Calculated properties

Y adatom on a free-standing 1H-MoS2 monolayer with a V_S2 column vacancy (top and bottom S of the same column missing), adsorbed state, relaxed / r2SCAN+rVV10 (remark: this method missed its lab check) / atom–sheet distance, measured from the sheet's mid-plane: 2.29 Å
isolated Mg atom on substrate-free 1H-MoSe2 single layer with two side-by-side through-thickness Se divacancies, at the lowest-energy site / r2SCAN+rVV10 / atom–sheet distance, measured from the sheet's mid-plane: 1.99 Å / Q_B(Mg): 1.54 e / atomic moment of magnesium by Hirshfeld analysis: 0.00 μB / spin moment of the whole cell (N↑ − N↓): 0 μB / shortest Mg–Se interatomic distance: 2.59 Å / shortest Mg–Mo interatomic distance: 2.73 Å
one gallium atom on an unsupported 1T-PtS2 monolayer with two sulfur vacancies, one on each side, at the closest possible distance, at the lowest-energy site / r2SCAN+rVV10 / atom–sheet distance, measured from the sheet's mid-plane: 1.13 Å / Q_B(Ga): 0.83 e / atomic moment of gallium by Hirshfeld analysis: 0.09 μB / spin moment of the whole cell (N↑ − N↓): 1 μB / shortest Ga–Pt interatomic distance: 2.35 Å
one Ir atom on free-standing pristine graphene, at 4% biaxial tension, at the transition state for passing through / r2SCAN+rVV10 / atom–sheet distance, measured from the sheet's mid-plane: 0.00 Å / Q_B(Ir): 0.72 e / atomic moment of iridium by Hirshfeld analysis: 0.41 μB / spin moment of the whole cell (N↑ − N↓): 1 μB / shortest Ir–C interatomic distance: 1.95 Å / deformation energy of the sheet: 12.60 eV